Q: What does ωB97M-V//ωB97X-D3(BJ) give for the gas-phase dissociative electron attachment e⁻ + TeMe(vinyl) → TeMe⁻ + C2H3 (remark: not checked against measurements)?
A: The reaction threshold energy from thermochemistry at 0 K is 0.97 eV.

Q: What does HSE06 give for an interstitial O2 molecule in amorphous Ga-Zn oxide (Ga:Zn = 1:5) (at a site beside a void where it rests at charge 0 as a triplet O2 molecule, with O bonded to Zn at 2.29 Å, and O bonded to Zn at 2.44 Å) (remark: a learned potential made the glass; not checked against measurements, and a related check on crystals missed; one site in one model)?
A: The trap depth E_c − E_t (0/-) is 0.86 eV.

Q: What does scalar-relativistic r2SCAN give for an isolated pair of neutral Mg and Y atoms (lowest electronic state found, head-on collision, by centre-of-mass energy) (remark: not checked against measurements)?
A: The distance of closest approach at 1000 eV is 0.4954 Å and the distance of closest approach at 3000 eV is 0.323 Å.

Task: estimate the PBE0-D3(BJ)//ωB97X-D3(BJ) result for gaseous TiEtCl (name: chloro(ethyl)titanium) (remark: not checked against measurements).
Answer: first adiabatic ionization energy 6.78 eV and vertical electron affinity (VEA) 0.48 eV

Task: estimate the rev-vdW-DF2 result for the reaction cyclo[CH(SiH)CHCHCHCH]* → (Cp)* + SiH* on Ni/Si-terminated NiSi(111) (remark: not checked against measurements).
Answer: reaction energy at infinite separation of the adsorbed species -0.94 eV

Q: What does r2SCAN+rVV10 give for the etch step (*O)3SiF + H2(g) → (*O)2SiHF + *OH (H2 breaking the Si-O back bond) on (101)-oriented α-cristobalite SiO2 with 4.9 single surface silanol groups per square nanometer (simulation box with 1.63 nm² in-plane area)?
A: The zero-point contribution to the activation barrier measured from the adsorbed reactant is 0.08 eV, the zero-point energy difference, transition state minus isolated reactants is 0.11 eV, the ZPE correction to the reactant adsorption energy is 0.03 eV and the zero-point energy difference, product minus isolated reactants is 0.23 eV.

Task: estimate the PBE0-D3(BJ)//ωB97X-D3(BJ) result for the gas-phase dissociative ionization e⁻ + RhCp → Rh + Cp⁺ + 2 e⁻ (remark: not checked against measurements; a ground state's spin is unsure; an atom's spin-orbit lowering may be too small).
Answer: reaction threshold energy from thermochemistry at 0 K 11.32 eV

Task: estimate the ωB97X-D3(BJ) result for gaseous SnO(OH) (name: hydroxooxotin).
Answer: Sn partial atomic charge (Hirshfeld) 0.53 e, partial charge (Hirshfeld) of the lone O on central Sn -0.29 e, Hirshfeld (stockholder) charge of coordinated OH -0.24 e, Hirshfeld ρ_s(Sn) 0.03, integrated spin density on the monoatomic O ligand of the central Sn (Hirshfeld partitioning) 0.93 and Hirshfeld spin population on the hydroxo ligand 0.04